Formula & System & Functional & Remark & Result \\
\hline
amorphous SiO2 with 4.1 OH per nm² & reaction O-H* + HfCl4 → O-HfCl3* + HCl at a full inhibitor layer of benzoic acid (bound by PhCOOH + OH* → C7H5O2* + H2O; 3.4 per nm²), less one molecule per cell,, 1.45 nm² cell, gas at 10 Pa & transition-state theory on rev-vdW-DF2//r2SCAN+rVV10 & not checked against measurements; one patch of a glass that a learned potential made; the slab has a lower form; with estimated vibrations & log10(net TOF / s⁻¹) at 150 °C, without competing reactions -0.3; log10(net TOF / s⁻¹) at 250 °C, without competing reactions 0.8; log10(net TOF / s⁻¹) at 350 °C, without competing reactions 0.5 \\
bare (110) face of tungsten & reaction HfCl4 → HfCl3* + Cl* at a full inhibitor layer of octylphosphonic acid (bound by OctPO3H2 → PC8H18O3* + ½ H2; 5.4 per nm²), less one molecule per cell,, 1.48 nm² cell, gas at 10 Pa & transition-state theory on rev-vdW-DF2//r2SCAN+rVV10 & not checked against measurements; a structure isn't fully relaxed; an upper limit; from a constrained structure, not a true saddle; the final products' energy is unknown; the reference layer relaxed to a lower form; the top may be a constrained point on the way into the layer; the true top may be higher; with estimated vibrations & log10(net TOF / s⁻¹) at 150 °C, without competing reactions -23.2; log10(net TOF / s⁻¹) at 250 °C, without competing reactions -19.0; log10(net TOF / s⁻¹) at 350 °C, without competing reactions -16.0 \\
H-terminated Si$_{0.5}$Ge$_{0.5}$(100)-(2×1) (one H per dimer atom) & reaction MoOCl4 → MoCl4* + O*, 1.22 nm² cell, gas at 10 Pa & transition-state theory on rev-vdW-DF2//r2SCAN+rVV10 & this method missed its lab check on sticking probabilities; a higher saddle may lie on the way; an electron probably moves on adsorption; one random arrangement of the alloy; other bonds change too; the product can fall back, so it assumes a further step that takes 1 s; with estimated vibrations & log10(net TOF / s⁻¹) at 150 °C, without competing reactions -2.5; log10(net TOF / s⁻¹) at 250 °C, without competing reactions -3.4; log10(net TOF / s⁻¹) at 350 °C, without competing reactions -4.8; log10(net TOF / s⁻¹) at 450 °C, without competing reactions -5.8 \\
clean TiN(100) & reaction RuCpEt(CO)2 → Ru(C5H5)(CO)2* + Et* (RuCpEt(CO)2 = dicarbonyl(cyclopentadienyl)(ethyl)ruthenium) at a full inhibitor layer of aniline (bound by aniline → C6H6N* + ½ H2; 4.5 per nm²), less one molecule per cell,, 1.78 nm² cell, gas at 10 Pa & transition-state theory on r2SCAN+rVV10 & not checked against measurements; the product can fall back, so it assumes a further step that takes 1 s; with estimated vibrations & log10(net TOF / s⁻¹) at 150 °C, without competing reactions -15.1; log10(net TOF / s⁻¹) at 250 °C, without competing reactions -15.1; log10(net TOF / s⁻¹) at 350 °C, without competing reactions -15.0 \\